Computed values

Formula & Case & Method & Remark & VB maximum position w.r.t. the vacuum above the slab (at 0.18 of the Γ→K segment) [eV] & Layer 1 contribution to the VBM (layers counted from the bottom) [%] & Layer 2 contribution to the VBM (layers counted from the bottom) [%] & E$_{CBM}$ at M w.r.t. the vacuum above the top surface [eV] & Layer 1 contribution to the CBM (layers counted from the bottom) [%] & Layer 2 contribution to the CBM (layers counted from the bottom) [%] \\
\hline
GaSe/ZrSSe van der Waals heterostructure with GaSe below and ZrSSe above, AbbA CbA stacked, ZrSSe sequence Se-Zr-S from the bottom & stacking listed bottom to top, anions in uppercase, layers strained to a common in-plane lattice constant & r2SCAN+rVV10 & not checked against measurements & -5.933 & 85 & 15 & -5.143 & 1 & 99 \\